{"compound": "tetragonal V2FeNiGe2", "space_group": "P-4m2", "method": "r2SCAN meta-GGA", "bulk modulus [GPa]": 187}
{"compound": "hexagonal ScTaN2", "space_group": "P6_3/mmc", "method": "r2SCAN meta-GGA", "bulk modulus [GPa]": 293}